First-principles data

a learned potential gives a-As51Se49 a number density of atoms of 33.57 atoms/nm³ and a mean coordination number (MCN) of 2.518.